dissociation of Ru(acac)3* into Ru(acac)2* and acac* on Ru(0001) with 12.6 preadsorbed Si atoms per nm², 1.59 nm² cell, acac: acetylacetonate
functional: rev-vdW-DF2
remark: this method missed its lab check on clean surfaces' barriers; the layer has a lower arrangement that the search missed; the search may have missed a lower arrangement of the layer; the path may rise further; only an estimate, as no saddle converged
energy of the transition state relative to the gas-phase reactant: -0.28 eV

reaction Rh(CH2CHCHCH2)(Cp)* → Rh(CH2CHCHCH2)* + (Cp)* on Rh(111) precovered with 5.7 NH per nm², in-plane cell area 1.57 nm²
functional: rev-vdW-DF2
remark: this method missed its lab check on clean surfaces' barriers
energy of the transition state relative to the gas-phase reactant: -0.95 eV
energy of the transition state less that on the clean surface, both relative to the gas: 1.88 eV

the reaction MoH2Cp2* → MoH2(Cp)* + (Cp)* on Mo(110) precovered with 10.3 CO per nm², 1.75 nm² cell
functional: rev-vdW-DF2
remark: this method missed its lab check on clean surfaces' barriers; the saddle has no imaginary mode on a rigid slab; any barrier to entering the layer is left out
energy of the transition state relative to the gas-phase reactant: -1.65 eV

surface reaction HCHO* → HCO* + H* over Ir(111) in the presence of 3.1 adsorbed acac groups per nm², 1.61 nm² cell, acac: acetylacetonate
functional: rev-vdW-DF2
remark: this method missed its lab check on clean surfaces' barriers; the layer has a lower arrangement that the search missed; the layer rearranges into a higher form than its reference, and a lower one may exist; the search may have missed a lower arrangement of the layer; any barrier to entering the layer is left out; the saddle is mainly another motion than the bond's breaking
energy of the transition state relative to the gas-phase reactant: -0.70 eV